Computed values

compound  symmetry  case  method  remark  result
monoclinic HfO2  P21/c  Si on Hf's site next to Ti on Hf's site, charge 0, atom: O with 1 Si at 1.69 Å and 2 Hf at 2.31 to 2.37 Å, 1.7 Å from the defect  HSE06 ΔSCF on r2SCAN geometries  such values missed their lab check  O 1s XPS chemical shift vs. the equivalent site in the defect-free crystal 0.17 eV; O 1s core-level shift with respect to the site-averaged pristine bulk value 0.43 eV
clean (10-10)-oriented GaN surface  -  surface Ga atom (bonded to 4 N, and to Al of the adsorbate; 1.1 Å below the adsorbate-free surface's top heavy atom) beside reacted AlMe2Cl (split into CH3AlCl (on Ga and N) and CH3 (on Ga)), adsorbed at a surface density of 1.01 × 10¹⁴ per cm²  PBEsol ΔSCF on r2SCAN+rVV10 geometries  its lab check passed, but had no case like this; its calibration, in a metal, may not carry over; other products may be lower  Ga 2p3/2 binding energy (referenced to the vacuum level of the adsorbate-free surface, calibrated to one measured line) 1121.71 eV
BiSbTe3  P2/m, no. 10  As substituting for Te, ordered-alloy host, defect on the 2n position with 1 Sb and 2 Bi neighbours (mean distance 3.04 Å), pure elements as chemical-potential references, Δμ = 0  r2SCAN+rVV10 with HSE06 band edges  an unsure finite-size correction; not checked against measurements  E_form (E_F at midgap) 0.57 eV; defect charge state q (E_F at midgap) -1 e
reaction CoCp(CO)2(g) + 4 O3(g) → Co(s) + 7 CO2(g) + 5/2 H2(g)  -  -  optB88-vdW//rev-vdW-DF2  this method missed its lab check, putting depositions too far uphill  reaction energy (electronic) -30.54 eV; reaction free energy at 200 °C with each gas at 1 bar -33.30 eV; reaction free energy at 300 °C with each gas at 1 bar -33.83 eV; reaction free energy at 400 °C with each gas at 1 bar -34.36 eV
the aqueous cleavage of the Si-Si bond of SiH2(OH)-SiH3 (a cluster model of silicon) by HF with H3O⁺  -  3 further explicit waters, etchant at 1 mol/L, its parts already together, associative path  PBE0-D3(BJ)/SMD//B3LYP-D4  this method missed its lab check  largest free energy barrier at 25 °C measured from the reactants or any preceding minimum 106.1 kJ mol⁻¹; log10 of the Eyring rate constant per bond (s⁻¹) at 25 °C and 1 M preassociated etchant -5.8
OH-terminated α-cristobalite SiO2(101) with 4.9 OH nm⁻² as single silanols  -  reaction O-Si(SiCl3)Cl2* + tBuOH → O-Si(SiCl3)Cl(OtBu)* + HCl (co-reactant's ligand exchange; following O-H* + Si2Cl6 → O-Si(SiCl3)Cl2* + HCl; the grafted Si is bonded to one O of the surface; SiCl3 = trichlorosilyl), 1.63 nm² surface cell  rev-vdW-DF2//r2SCAN+rVV10  not checked against measurements  reactant adsorption energy (negative if bound) -0.82 eV; E(separated products) − E(separated reactants) -0.31 eV; energy of the adsorbed products relative to the separated reactants, prior to desorption -0.78 eV; energy required to desorb the gaseous product 0.46 eV
m-ZrO2  -  complex of an O vacancy defect and Y substituting for Zr, charge 0, spin 1/2, on the O site with 3 Zr at a mean 2.09 Å, about C1 symmetry, nucleus: Zr with 6 O at 2.05 to 2.27 Å, 3.49 Å from the atom with the most spin  r2SCAN on HSE06 geometries  -  local spin population from Voronoi analysis 0.224 electrons
bare Ge(100) p(2×2) surface with tilted dimers  -  surface Ge atom (bonded to 3 Ge, and to O of the adsorbate; 0.6 Å below the adsorbate-free surface's top heavy atom) beside intact adsorbed SiMe3(OMe), adsorbed at a surface density of 0.78 × 10¹⁴ per cm²  r2SCAN+rVV10  -  shortest Ge–Ge bond length 2.48 Å; Ge-Ge bond length (max) 2.57 Å; r(Ge_surf–O_ads) 2.10 Å